Computed values

Formula  Space group  Method  Result  measured
RuZr5Sb3  P6_3/mcm  r²SCAN  density 7.97 g/cm³; energy above competing phases 81 meV/atom; cohesive energy 5.42 eV/atom; states at Fermi level 0.94 per eV per atom  -
LiLu2Te4  R-3m  r²SCAN  density 6.66 g/cm³; energy above competing phases 96 meV/atom; cohesive energy 4.05 eV/atom; states at Fermi level 0.39 per eV per atom  -
AlNi2Nd2  Immm  r²SCAN  density 7.18 g/cm³; energy above competing phases 3 meV/atom; states at Fermi level 0.68 per eV per atom  -
Zr16N17  R-3m  r²SCAN  density 6.84 g/cm³; energy above competing phases 67 meV/atom; cohesive energy 7.08 eV/atom; states at Fermi level 0.18 per eV per atom  -
AlAuSe2  C2  r²SCAN  density 6.57 g/cm³; cohesive energy 3.59 eV/atom  -
Cd4Ca3Sr4Sb4Te5  R-3m  r2SCAN+rVV10  density 5.27 g/cm³; energy above competing phases 8 meV/atom; cohesive energy 3.45 eV/atom  -
Ga3Hf6Sc2C4Br  P-6m2  r²SCAN  density 9.53 g/cm³; energy above competing phases 69 meV/atom; cohesive energy 6.33 eV/atom; states at Fermi level 0.30 per eV per atom  -
Nb6Ca5NaO19  C2  r²SCAN  density 4.45 g/cm³; energy above competing phases 34 meV/atom; cohesive energy 6.42 eV/atom; states at Fermi level 0.15 per eV per atom  -
Bi3Pr2Ba2  R-3m  r2SCAN+rVV10  density 6.51 g/cm³; energy above competing phases 127 meV/atom; states at Fermi level 0.09 per eV per atom  -
CuLi4NaAs2  R3m  r²SCAN  density 3.75 g/cm³; energy above competing phases 75 meV/atom  -
layered hexagonal MoMgN2  -  r2SCAN+rVV10  density 6.43 g/cm³; energy above competing phases -243 meV/atom; cohesive energy 5.48 eV/atom  -
Mn2Si  P6_3/mmc  r²SCAN  density 6.05 g/cm³; cohesive energy 3.97 eV/atom; states at Fermi level 0.344 per eV per atom  Mn2Si (phase not stated): density 6.2 g/cm³ (288 K)